Relaxed structures from a DFT study of the Ga vacancy at the Ga core of the 90° Shockley partial in GaSb (F-43m)

They can include metastable forms and reference structures, such as a clean host or a free molecule. Learned potentials proposed many of the starting structures, and made any amorphous part.

The defect in the dipole's cell (Ga287Sb288, net moment 1 μB), relaxed in r2SCAN:
575
Lattice="21.2393 -21.3152 0.0118 23.7565 21.3152 -0.032 0 0 17.3492" pbc="T T T"
Sb 22.141 -18.206 0.026
Ga 24.618 -17.309 0.032
Sb 24.497 -14.652 0.019
Sb 16.976 -14.64 0.016
Ga 19.488 -13.751 0.019
Ga 26.964 -13.721 0.018
Sb 11.881 -11.096 0.025
Sb 19.445 -11.089 0.01
Sb 26.924 -11.078 0.004
Ga 21.955 -10.208 0.007
Sb 29.429 -7.563 -0.006
Sb 21.983 -7.547 0
Ga 24.49 -6.656 -0.002
Ga 31.92 -6.7 0.015
Ga 9.363 -6.552 0.023
Sb 24.603 -3.994 -0.007
Sb 31.967 -4.049 0.012
Sb 9.326 -3.864 0.028
Ga 4.176 -3.098 0.03
Ga 1.274 0.453 0.05
Sb 8.288 3.13 0.021
Sb 38.354 3.061 0.009
Ga 10.732 4.028 -0.001
Ga 25.356 4.015 -0.012
Ga 40.852 4.016 -0.002
Sb 17.999 6.618 -0.006
Sb 33.092 6.605 0.024
Sb 25.49 6.674 -0.006
Ga 20.493 7.523 -0.01
Ga 35.625 7.523 -0.002
Ga 28.017 7.562 0.001
Sb 13.128 10.177 -0.012
Sb 20.552 10.181 -0.002
Sb 28.075 10.23 -0.001
Ga 15.609 11.042 0.024
Ga 23.043 11.093 -0.008
Ga 30.598 11.13 0.015
Sb 23.026 13.754 -0.009
Sb 30.603 13.811 0.001
Ga 18.058 14.571 -0.015
Ga 25.522 14.655 -0.008
Sb 25.431 17.315 -0.012
Ga 20.412 18.181 -0.012
Sb 3.832 -0.442 0.129
Ga 33.066 3.91 0.069
Sb 15.587 13.68 0.066
Ga 34.469 -3.26 0.188
Ga 9.016 0.53 0.17
Sb 34.989 -0.681 0.696
Sb 37.63 -0.657 1.923
Ga 13.166 -6.546 2.118
Sb 13.202 -3.857 2.059
Ga 15.793 -3.048 2.12
Sb 31.096 -0.497 2.115
Sb 16.07 -0.395 2.079
Sb 23.695 -0.446 2.133
Ga 18.655 0.441 2.098
Ga 26.252 0.462 2.083
Ga 42.535 0.47 2.146
Sb 19.071 3.081 2.142
Sb 26.615 3.107 2.143
Ga 21.585 3.987 2.142
Ga 9.427 7.589 2.119
Sb 18.399 -18.195 2.185
Ga 20.89 -17.295 2.191
Sb 20.759 -14.643 2.183
Sb 28.199 -14.619 2.171
Ga 15.658 -13.797 2.184
Ga 23.252 -13.758 2.183
Sb 15.65 -11.107 2.174
Sb 23.205 -11.102 2.172
Sb 30.63 -11.097 2.151
Ga 33.128 -10.285 2.161
Ga 10.62 -10.162 2.197
Ga 18.176 -10.21 2.18
Ga 25.693 -10.203 2.174
Sb 33.117 -7.659 2.163
Sb 25.715 -7.551 2.165
Sb 10.637 -7.464 2.191
Sb 18.21 -7.537 2.177
Ga 20.737 -6.66 2.169
Ga 28.209 -6.673 2.16
Sb 20.851 -3.997 2.167
Sb 28.3 -4.016 2.156
Sb 5.499 -3.945 2.2
Ga 38.01 -3.272 2.169
Ga 30.795 -3.155 2.183
Ga 23.378 -3.097 2.155
Ga 8.014 -2.985 2.228
Ga 5.198 0.471 2.248
Sb 11.78 2.928 2.19
Sb 4.619 3.1 2.188
Ga 36.935 3.857 2.17
Ga 14.141 4.034 2.172
Ga 29.19 3.969 2.155
Ga 7.051 4.058 2.17
Sb 21.733 6.645 2.155
Sb 29.285 6.644 2.16
Sb 36.884 6.567 2.159
Sb 14.306 6.673 2.17
Ga 16.798 7.511 2.168
Ga 31.832 7.506 2.205
Ga 24.237 7.558 2.158
Sb 16.835 10.156 2.184
Sb 24.299 10.22 2.162
Sb 31.866 10.203 2.181
Ga 19.312 11.065 2.166
Ga 26.808 11.123 2.163
Sb 19.289 13.718 2.167
Sb 26.805 13.788 2.162
Ga 21.764 14.627 2.16
Ga 29.318 14.702 2.169
Sb 21.664 17.283 2.152
Ga 24.136 18.191 2.152
Sb 23.803 20.852 2.166
Ga 35.592 -6.816 2.275
Sb 34.283 3.01 2.291
Sb 35.565 -4.184 2.375
Sb 7.842 -0.312 2.428
Ga 33.544 0.444 2.607
Sb 12.464 -0.199 3.78
Ga 12.009 -2.851 4.24
Ga 29.86 0.449 4.234
Ga 38.668 0.45 4.205
Ga 10.667 4.148 4.245
Sb 16.974 -14.655 4.346
Ga 19.486 -13.765 4.348
Sb 19.45 -11.104 4.34
Sb 26.908 -11.119 4.341
Ga 29.39 -10.251 4.326
Ga 14.394 -10.164 4.335
Ga 21.958 -10.218 4.339
Sb 21.989 -7.558 4.329
Sb 29.383 -7.618 4.328
Sb 14.411 -7.47 4.31
Ga 31.883 -6.848 4.332
Ga 24.49 -6.658 4.33
Ga 16.951 -6.599 4.336
Sb 31.883 -4.231 4.327
Sb 24.602 -4.001 4.318
Sb 17.024 -3.923 4.33
Ga 19.591 -3.085 4.323
Ga 27.106 -3.107 4.319
Sb 27.368 -0.452 4.288
Sb 41.247 -0.466 4.251
Sb 3.825 -0.445 4.346
Sb 19.845 -0.43 4.321
Ga 1.297 0.457 4.327
Ga 14.974 0.468 4.332
Ga 22.432 0.452 4.301
Sb 15.416 3.107 4.289
Sb 22.819 3.098 4.307
Sb 38.323 3.093 4.322
Ga 17.899 3.985 4.323
Ga 25.356 4.001 4.307
Ga 40.849 4.001 4.312
Sb 18.02 6.636 4.335
Sb 25.493 6.666 4.319
Sb 10.639 6.764 4.295
Ga 20.508 7.53 4.326
Ga 35.626 7.506 4.339
Ga 13.119 7.591 4.333
Ga 28.021 7.559 4.322
Sb 13.119 10.216 4.337
Sb 20.556 10.182 4.329
Sb 28.08 10.233 4.327
Ga 23.043 11.094 4.331
Ga 30.605 11.143 4.339
Sb 23.02 13.751 4.329
Sb 30.621 13.832 4.334
Ga 18.059 14.592 4.345
Ga 25.513 14.647 4.326
Sb 25.409 17.304 4.322
Ga 20.421 18.196 4.316
Sb 22.141 -18.208 4.358
Ga 24.616 -17.309 4.366
Sb 24.489 -14.659 4.353
Ga 26.965 -13.764 4.351
Sb 11.881 -11.108 4.357
Ga 9.387 -6.501 4.367
Sb 39.226 -4.074 4.362
Sb 9.401 -3.79 4.376
Ga 4.142 -3.108 4.354
Sb 30.422 3.065 4.352
Sb 8.21 3.238 4.378
Sb 33.086 6.594 4.406
Ga 15.618 11.026 4.361
Sb 15.608 13.655 4.403
Ga 34.293 -3.286 4.541
Ga 33.05 3.897 4.465
Ga 8.833 0.676 4.774
Sb 33.8 -0.692 5.065
Ga 11.107 0.647 5.827
Sb 31.142 -0.666 6.255
Sb 37.68 -0.504 6.439
Ga 42.521 0.454 6.424
Sb 11.787 3.171 6.413
Sb 18.369 -18.209 6.518
Ga 20.867 -17.314 6.525
Sb 20.746 -14.657 6.521
Sb 28.18 -14.608 6.544
Ga 23.241 -13.771 6.522
Ga 15.708 -13.75 6.516
Sb 15.678 -11.079 6.496
Sb 23.193 -11.114 6.512
Sb 30.626 -11.089 6.501
Ga 33.118 -10.254 6.52
Ga 10.621 -10.171 6.526
Ga 18.198 -10.197 6.502
Ga 25.681 -10.219 6.507
Sb 25.698 -7.569 6.501
Sb 33.113 -7.626 6.527
Sb 10.633 -7.474 6.528
Sb 18.228 -7.533 6.484
Ga 20.751 -6.655 6.492
Ga 28.19 -6.707 6.498
Ga 13.16 -6.535 6.484
Sb 28.251 -4.063 6.495
Sb 5.43 -4.007 6.522
Sb 20.866 -3.996 6.473
Sb 13.195 -3.833 6.459
Ga 30.741 -3.268 6.474
Ga 37.972 -3.17 6.511
Ga 7.921 -3.056 6.525
Ga 23.39 -3.097 6.482
Ga 15.786 -3.003 6.527
Sb 23.69 -0.446 6.46
Ga 18.61 0.449 6.528
Ga 26.212 0.477 6.463
Sb 4.589 3.112 6.537
Sb 19.101 3.085 6.49
Sb 26.588 3.119 6.487
Ga 14.273 4.014 6.469
Ga 21.611 3.984 6.483
Ga 29.146 4.003 6.487
Ga 37.043 3.985 6.53
Sb 21.741 6.645 6.493
Sb 14.321 6.661 6.485
Sb 29.266 6.667 6.501
Sb 36.951 6.654 6.505
Ga 16.806 7.527 6.507
Ga 24.245 7.544 6.491
Ga 31.807 7.542 6.541
Ga 9.413 7.593 6.477
Sb 16.842 10.168 6.53
Sb 24.294 10.205 6.496
Sb 31.855 10.224 6.517
Ga 19.325 11.059 6.5
Ga 26.8 11.094 6.497
Sb 19.306 13.705 6.499
Sb 26.777 13.756 6.496
Ga 21.771 14.644 6.496
Ga 29.282 14.65 6.497
Sb 21.671 17.303 6.491
Ga 24.146 18.207 6.492
Sb 23.837 20.87 6.468
Ga 35.6 -6.803 6.577
Sb 35.573 -4.171 6.646
Ga 4.864 0.452 6.587
Sb 34.518 3.061 6.636
Ga 7.029 4.072 6.553
Sb 7.336 -0.443 6.651
Sb 15.998 -0.34 6.65
Ga 35.246 0.49 6.943
Sb 11.04 -0.427 8.277
Ga 30.11 0.452 8.533
Sb 14.443 -7.513 8.627
Sb 17.098 -3.987 8.633
Ga 19.646 -3.109 8.648
Ga 11.719 -3.018 8.559
Sb 19.982 -0.46 8.614
Sb 27.517 -0.452 8.572
Sb 41.419 -0.463 8.64
Ga 38.925 0.434 8.56
Ga 22.496 0.457 8.624
Sb 30.454 3.093 8.63
Ga 10.677 4.104 8.599
Sb 10.639 6.728 8.636
Ga 13.125 7.563 8.649
Sb 22.119 -18.211 8.703
Ga 24.591 -17.309 8.707
Sb 24.486 -14.653 8.697
Sb 16.98 -14.644 8.69
Ga 19.491 -13.756 8.692
Ga 26.95 -13.716 8.697
Sb 11.88 -11.101 8.698
Sb 19.449 -11.094 8.678
Sb 26.918 -11.074 8.683
Ga 14.404 -10.194 8.664
Ga 21.958 -10.209 8.68
Ga 29.406 -10.195 8.666
Sb 29.425 -7.552 8.672
Sb 21.986 -7.547 8.667
Ga 24.491 -6.652 8.669
Ga 31.92 -6.698 8.687
Ga 9.305 -6.626 8.698
Ga 16.982 -6.648 8.656
Sb 39.221 -4.097 8.657
Sb 9.218 -3.963 8.703
Sb 24.603 -3.99 8.658
Sb 31.968 -4.046 8.686
Ga 4.156 -3.106 8.707
Ga 27.113 -3.096 8.659
Ga 1.245 0.448 8.73
Sb 8.264 3.11 8.685
Sb 22.834 3.103 8.656
Sb 38.356 3.059 8.685
Sb 15.506 3.243 8.663
Ga 33.062 3.908 8.741
Ga 25.359 4.01 8.66
Ga 40.857 4.011 8.673
Ga 17.982 4.058 8.659
Sb 33.089 6.603 8.698
Sb 18.06 6.69 8.673
Sb 25.487 6.667 8.666
Ga 28.011 7.547 8.674
Ga 35.624 7.519 8.671
Ga 20.542 7.567 8.665
Sb 13.125 10.189 8.659
Sb 20.573 10.213 8.673
Sb 28.058 10.21 8.674
Ga 15.609 11.05 8.697
Ga 23.059 11.11 8.666
Ga 30.577 11.095 8.69
Sb 15.589 13.687 8.74
Sb 23.028 13.765 8.667
Sb 30.556 13.764 8.676
Ga 18.062 14.577 8.66
Ga 25.52 14.656 8.668
Sb 25.417 17.313 8.666
Ga 20.42 18.185 8.664
Sb 3.785 -0.451 8.805
Ga 8.576 0.431 8.799
Ga 34.471 -3.259 8.862
Ga 14.918 0.683 8.941
Sb 34.993 -0.68 9.371
Ga 12.66 0.674 10.006
Sb 37.635 -0.655 10.597
Sb 13.238 -3.877 10.672
Sb 11.874 3.156 10.725
Sb 28.188 -14.626 10.846
Sb 15.652 -11.112 10.842
Sb 23.203 -11.101 10.85
Sb 30.623 -11.086 10.829
Ga 33.123 -10.278 10.833
Ga 18.179 -10.219 10.847
Sb 33.115 -7.653 10.838
Sb 18.217 -7.547 10.837
Sb 25.712 -7.546 10.841
Ga 20.742 -6.663 10.837
Ga 28.207 -6.67 10.841
Ga 13.179 -6.562 10.765
Sb 20.866 -4 10.828
Sb 28.296 -4.012 10.833
Ga 38.012 -3.27 10.845
Ga 15.86 -3.055 10.784
Ga 23.389 -3.095 10.825
Sb 31.087 -0.495 10.787
Sb 16.414 -0.437 10.813
Sb 23.708 -0.444 10.794
Ga 18.897 0.446 10.822
Ga 26.258 0.463 10.752
Ga 42.547 0.47 10.838
Sb 19.134 3.102 10.828
Sb 26.615 3.109 10.82
Ga 36.934 3.856 10.845
Ga 7.029 4.047 10.82
Ga 21.629 4.001 10.83
Ga 29.189 3.968 10.832
Ga 14.281 4.15 10.8
Sb 29.284 6.643 10.836
Sb 36.883 6.565 10.834
Sb 21.754 6.657 10.834
Sb 14.348 6.76 10.839
Ga 9.406 7.605 10.791
Ga 16.841 7.564 10.842
Ga 24.252 7.563 10.837
Sb 24.302 10.222 10.839
Ga 19.332 11.09 10.843
Ga 26.807 11.117 10.841
Sb 19.299 13.737 10.845
Sb 26.793 13.78 10.84
Ga 21.774 14.64 10.839
Ga 29.302 14.682 10.849
Sb 21.669 17.293 10.833
Ga 24.141 18.197 10.838
Sb 18.397 -18.196 10.868
Ga 20.889 -17.297 10.876
Sb 20.757 -14.644 10.863
Ga 15.659 -13.8 10.856
Ga 23.25 -13.758 10.864
Ga 10.622 -10.168 10.871
Ga 25.69 -10.198 10.853
Sb 10.639 -7.472 10.857
Ga 35.592 -6.813 10.95
Sb 5.469 -3.969 10.882
Ga 30.793 -3.155 10.857
Ga 7.977 -3.026 10.918
Sb 4.595 3.096 10.862
Ga 31.832 7.503 10.881
Sb 16.855 10.196 10.86
Sb 31.865 10.198 10.856
Sb 23.821 20.858 10.874
Ga 5.102 0.455 10.957
Sb 34.28 3.01 10.965
Sb 35.565 -4.182 11.051
Sb 7.686 -0.366 11.139
Ga 33.538 0.444 11.278
Sb 12.71 -0.393 12.491
Ga 12.102 -2.979 12.894
Sb 41.244 -0.465 12.933
Ga 29.855 0.449 12.911
Ga 38.667 0.451 12.882
Sb 15.422 3.099 12.94
Ga 10.647 4.123 12.905
Sb 10.649 6.746 12.939
Sb 22.147 -18.208 13.046
Sb 16.971 -14.651 13.024
Sb 24.491 -14.661 13.035
Ga 19.485 -13.763 13.026
Ga 26.966 -13.765 13.028
Sb 11.882 -11.109 13.033
Sb 19.447 -11.102 13.016
Sb 26.909 -11.119 13.017
Ga 29.393 -10.258 13.013
Ga 14.397 -10.17 13.003
Ga 21.956 -10.216 13.016
Sb 21.986 -7.556 13.006
Sb 29.383 -7.623 13.01
Sb 14.42 -7.48 12.97
Ga 31.882 -6.849 13.009
Ga 24.487 -6.654 13.007
Ga 16.967 -6.631 13.002
Ga 9.401 -6.498 13.035
Sb 31.88 -4.231 13.003
Sb 39.226 -4.071 13.039
Sb 17.067 -3.964 12.987
Sb 24.6 -3.997 12.996
Sb 9.436 -3.789 13.039
Ga 4.151 -3.107 13.049
Ga 19.629 -3.1 12.995
Ga 27.104 -3.103 12.998
Sb 19.985 -0.453 13.04
Sb 27.361 -0.448 12.969
Ga 15.184 0.423 12.957
Ga 22.527 0.453 13.006
Sb 22.84 3.105 13.001
Sb 30.421 3.065 13.029
Sb 38.322 3.095 13
Sb 8.207 3.201 13.016
Ga 17.903 3.984 12.987
Ga 25.37 4.008 12.994
Ga 40.847 4.004 12.992
Sb 18.028 6.638 13.007
Sb 25.501 6.672 13
Ga 20.516 7.533 13
Ga 35.626 7.505 13.014
Ga 13.12 7.61 13
Ga 28.027 7.564 13.001
Sb 13.116 10.231 13.012
Sb 20.561 10.186 13.005
Sb 28.086 10.238 13.004
Ga 15.619 11.033 13.038
Ga 23.047 11.097 13.008
Ga 30.611 11.148 13.015
Sb 23.024 13.754 13.008
Sb 30.631 13.837 13.008
Ga 18.059 14.596 13.023
Ga 25.517 14.65 13.009
Sb 25.416 17.307 13.006
Ga 20.421 18.198 12.996
Ga 24.624 -17.313 13.053
Sb 3.854 -0.443 13.109
Ga 1.319 0.459 13.052
Ga 33.047 3.897 13.141
Sb 33.086 6.594 13.083
Sb 15.608 13.66 13.081
Ga 34.29 -3.287 13.216
Ga 8.881 0.645 13.384
Sb 33.794 -0.693 13.738
Ga 11.186 0.633 14.354
Sb 31.139 -0.667 14.931
Sb 13.244 -3.877 15.143
Sb 37.67 -0.505 15.111
Ga 42.514 0.457 15.107
Sb 11.78 3.167 15.06
Ga 14.25 4.028 15.097
Sb 14.318 6.67 15.145
Sb 18.371 -18.205 15.197
Ga 20.871 -17.31 15.206
Sb 20.745 -14.653 15.2
Sb 28.2 -14.612 15.212
Ga 23.242 -13.769 15.2
Ga 15.704 -13.743 15.192
Sb 15.673 -11.072 15.175
Sb 23.192 -11.112 15.189
Sb 30.64 -11.121 15.179
Ga 33.12 -10.257 15.2
Ga 10.625 -10.165 15.202
Ga 18.196 -10.198 15.182
Ga 25.681 -10.219 15.182
Sb 25.696 -7.569 15.177
Sb 33.111 -7.629 15.205
Sb 10.648 -7.467 15.2
Sb 18.226 -7.536 15.17
Ga 20.75 -6.66 15.173
Ga 28.189 -6.708 15.176
Ga 13.183 -6.562 15.158
Sb 28.248 -4.064 15.173
Sb 5.481 -3.977 15.202
Sb 20.868 -4.002 15.164
Ga 30.739 -3.27 15.151
Ga 37.967 -3.171 15.186
Ga 15.829 -3.066 15.172
Ga 23.394 -3.1 15.168
Ga 7.989 -3.027 15.209
Sb 23.717 -0.45 15.179
Ga 18.696 0.443 15.201
Ga 26.231 0.479 15.162
Sb 4.629 3.109 15.216
Sb 19.078 3.084 15.17
Sb 26.597 3.122 15.172
Ga 21.597 3.987 15.168
Ga 29.152 4.007 15.168
Ga 37.04 3.987 15.206
Ga 7.071 4.071 15.211
Sb 21.737 6.645 15.172
Sb 29.272 6.672 15.179
Sb 36.95 6.655 15.181
Ga 9.446 7.548 15.154
Ga 16.805 7.524 15.174
Ga 24.245 7.55 15.17
Ga 31.811 7.548 15.218
Sb 16.841 10.165 15.203
Sb 24.3 10.211 15.174
Sb 31.861 10.231 15.193
Ga 19.323 11.056 15.175
Ga 26.809 11.107 15.175
Sb 19.305 13.703 15.175
Sb 26.798 13.772 15.174
Ga 21.77 14.642 15.174
Ga 29.309 14.675 15.176
Sb 21.671 17.301 15.169
Ga 24.146 18.206 15.173
Sb 23.828 20.869 15.162
Ga 35.598 -6.805 15.254
Sb 35.569 -4.173 15.322
Sb 16.109 -0.415 15.255
Ga 5.024 0.46 15.32
Sb 34.517 3.062 15.311
Sb 7.567 -0.397 15.43
Ga 35.239 0.489 15.617
Sb 11.758 -0.214 16.888
Ga 11.864 -2.891 17.248
Ga 38.911 0.434 17.232
Ga 30.12 0.452 17.214
Ga 14.403 -10.186 17.349
Ga 29.415 -10.208 17.336
Sb 14.438 -7.506 17.324
Ga 16.978 -6.645 17.343
Sb 39.215 -4.103 17.331
Sb 17.083 -3.985 17.335
Ga 19.632 -3.114 17.334
Ga 27.113 -3.096 17.338
Sb 19.951 -0.464 17.335
Sb 27.531 -0.454 17.262
Sb 41.398 -0.468 17.309
Ga 14.625 0.541 17.307
Ga 22.476 0.456 17.325
Sb 15.312 3.14 17.329
Sb 22.825 3.101 17.334
Sb 30.46 3.094 17.307
Ga 17.847 3.96 17.33
Sb 10.672 6.676 17.328
Ga 13.135 7.548 17.33
